* Ga₂InAlCu₂Ag₂Se₄Te₄ [No. 5], -1% biaxial strain in the (100) plane: HSE calculated E$_g$ 1.20 eV